## C<sub>14</sub>H<sub>20</sub>MnN<sub>2</sub>O<sub>14</sub> [P-1]
r²SCAN+U+rVV10 results
splitting between the top valence band and the next same-spin band: 0.04 eV
energy offset to the valence-band maximum of the other spin channel: 1.32 eV